DFT results

| Compound | System | Method | Remark | Shortest S(adsorbate)-Hf(surface) bond length [angstrom] | Largest S-H bond length change, adsorbed minus free molecule [angstrom] |
|---|---|---|---|---|---|
| H2S/m-HfO2(-111) adsorption system, fluorinated surface with 18.3 fluorine atoms/nm² | 0.76 intact molecules per nm² | r²SCAN+rVV10 | the surface is metastable, as it has a lower form; a bond of the surface opens | 2.94 | 0.006 |